First-principles data

Formula  Space group  Theory  Result
Fe3Co4Ge2  P-3m1  DFT (r2SCAN)  ratio of absorption cross-section to particle volume for a small sphere suspended in water at wavelengths of 400 to 700 nm 15 μm²/μm³; ratio of absorption cross-section to particle volume for a small sphere suspended in water at wavelengths of 700 to 1350 nm 7.0 μm²/μm³
LaY2ScSb4  P2/m  r²SCAN+rVV10  reflectivity at 450 nm 41 %; reflectivity at 550 nm 40 %; reflectivity at 633 nm 40 %; reflectivity at 650 nm 41 %
ordered Rb0.75K0.25O2  I-42m  DFT (r2SCAN)  E_hull 50 meV/atom; E_coh per atom 3.04 eV per atom; calculated density 2.84 g cm⁻³
gadolinium iodate  P2_1/c  DFT (r2SCAN)  occupation n_5d per Gd atom 1.1; centre of gravity of the occupied Gd 5d states with respect to the top of the valence band -3.10 eV; occupation n_4f per Gd atom 7.1; centre of gravity of the occupied Gd 4f states with respect to the top of the valence band -2.46 eV; occupation n_5p per I atom 2.2; centre of gravity of the occupied I 5p states with respect to the top of the valence band -4.92 eV
Sr2PdZn3Ge4  P-4m2  DFT (r2SCAN)  ΔE_f -0.47 eV per atom
RbPaCl5  C2/c  r²SCAN+rVV10  CBM effective mass 31.00 mₑ
Ag4Zn3Ga  P4/mmm  DFT (r2SCAN)  occupation n_4d per Ag atom 9.8; occupied Ag 4d band centre relative to E_F -5.49 eV; occupation n_3d per Zn atom 10; occupied Zn 3d band centre relative to E_F -7.93 eV; occupation n_4s per Ga atom 1.4; occupied Ga 4s band centre relative to E_F -6.20 eV
AgPdF5  Immm  DFT (r2SCAN)  EFG V_zz (Ag) 8.85 ×10²¹ V/m²; asymmetry parameter of the electric field gradient at Ag 0.31
Na5Ce3Se8  R-3m  r²SCAN+rVV10  cerium 5d density of states at the Fermi energy per eV per cerium atom 0.006; cerium 4f density of states at the Fermi energy per eV per cerium atom 4.87; selenium 4p density of states at the Fermi energy per eV per selenium atom 0.005
Ag2RhF6  P2_1/c  hybrid DFT (HSE06)  largest absolute integrated magnetization in any Rh atomic sphere 0.57 μ_B
YMgAl4  Immm  DFT (r2SCAN)  reflectivity at 450 nm 65 %; reflectivity at 550 nm 64 %; reflectivity at 633 nm 66 %; reflectivity at 650 nm 65 %
Sc2Nb4Al3C3  C2/c  DFT (r2SCAN)  occupation n_2p per C atom 3.2; occupied C 2p band centre relative to E_F -3.99 eV